Calculated properties

tetragonal AcGaGe(112) (space group I-4m2, tetragonal) by r²SCAN => γ_surf 0.76 J m-2
hexagonal BaPt2(0001) (space group P6/mmm, hexagonal) by r²SCAN+rVV10 => γ_surf 1.21 J m-2
YbRhGe (space group Pnma), (100) surface by r²SCAN => γ_surf 1.48 J m-2
rhombohedral Ba2CaPd2(11-20) (space group R-3, rhombohedral) by r²SCAN => γ_surf 0.55 J m-2
orthorhombic ZrAsTe(011) (space group Immm, orthorhombic) by r²SCAN+rVV10 => γ_surf 0.52 J m-2
CsLi3Pt6 (space group P6/m), (11-21) surface by r²SCAN => γ_surf 0.92 J m-2
C15 MgCu2(111) by PBE => γ_surf 1.23 J m-2
orthorhombic BaNiN(010) (space group Pbcm, orthorhombic), another cut by r²SCAN => γ_surf 0.84 J m-2
tetragonal CaB2C2(001) (space group I4/mcm, tetragonal), another cut by r²SCAN+rVV10 (remark: may be polar) => γ_surf 2.05 J m-2
orthorhombic Y2Ru2Al(111) (space group Cmmm, orthorhombic) by r²SCAN => γ_surf 1.07 J m-2
HfOS (space group P213), (111) surface by r²SCAN => γ_surf 0.90 J m-2
NaCl-type ThGe(100) by PBE => γ_surf 0.87 J m-2
orthorhombic BaTc4Si2(010) (space group Cmmm, orthorhombic) by PBE => γ_surf 0.81 J m-2
Li2PtSn (space group F-43m), (111) surface by PBE => γ_surf 0.73 J m-2
orthorhombic TiRhAs(111) (space group Pnma, orthorhombic) by r²SCAN => γ_surf 1.75 J m-2
tetragonal KLaIr4Ga4(001) (space group P4/mmm, tetragonal) by PBE => γ_surf 0.45 J m-2